* clean TiN(100) surface, reaction [C2H5S]* + Ru(tmm)(CO)3 → [C2H5S]Ru(tmm)(CO)2* + CO (Ru(tmm)(CO)3 = tricarbonyl(trimethylenemethane)ruthenium) at a full inhibitor layer of diethyl disulfide (bound by Et2S2 → 2 C2H5S*; 2.8 per nm²), A = 1.78 nm² per cell: optB88-vdW//r2SCAN+rVV10 (remark: not checked against measurements; a higher saddle may lie on the way; from a constrained structure, not a true saddle; its electronic state is in doubt) activation barrier from the adsorbed state 2.58 eV
* amorphous Si3N4 slab terminated by F (4.3 per nm²) and NH (4.3 per nm²), reaction F* + Hf(OtBu)4 → OtBu* + HfF(OtBu)3 (Hf(OtBu)4 = tetrakis(tert-butoxo)hafnium), A = 1.16 nm² per cell: optB88-vdW//r2SCAN+rVV10 (remark: r2SCAN+rVV10 missed its lab check on barriers; crowded by its periodic images; its edge-sharing tetrahedra may be unusually reactive; one patch of a glass that a learned potential made; the slab has a lower form) activation barrier from the adsorbed state 1.28 eV, ETS relative to the separated reactants -0.33 eV
* a-HfO2 slab with 6.7 surface OH per nm², reaction CHO2* + H2O → HCOOH + OH* at a full inhibitor layer of HCOOH (bound by HCOOH + OH* → CHO2* + H2O; 6.7 per nm²), A = 1.19 nm² per cell: HSE06-D3(BJ)//r2SCAN+rVV10 (remark: r2SCAN+rVV10 missed its lab check on layers' densities and losses; a higher saddle may lie on the way; an unconfirmed saddle; one patch of a glass that a learned potential made) activation barrier from the adsorbed state 1.24 eV, ETS relative to the separated reactants 0.59 eV
* Ru (10-10), bare, reaction Hf(NMe2)4 → C8H23HfN4* + H* (by C-H scission; Hf(NMe2)4 = tetrakis(dimethylamido)hafnium) at a full inhibitor layer of (dimethylamino)trimethylsilane (bound by SiMe3(NMe2) → SiC5H14N* + ½ H2; 2.2 per nm²), A = 0.92 nm² per cell: r2SCAN+rVV10 (remark: not checked against measurements; crowded by its periodic images; its electronic state is in doubt; r2SCAN+rVV10's magnetism here may be an artefact) activation barrier from the adsorbed state 0.80 eV
* methylated amorphous SiO2 (a model of SiOCH), with 2.8 Si-CH3 and 1.4 OH per nm², carrying the product of O-H* + Mo(cht)(CO)3 → O-Mo(CO)3(cht·H)*, reaction Mo(CO)3(cht·H)* + H2 → MoH(CO)3* + cht·H2, A = 1.45 nm² per cell: optB88-vdW//r2SCAN+rVV10 (remark: not checked against measurements; a higher saddle may lie on the way; one patch of a glass that a learned potential made; the precursor's own reaction is doubtful; the slab may have a lower form) activation barrier from the adsorbed state 1.06 eV, ETS relative to the separated reactants 0.95 eV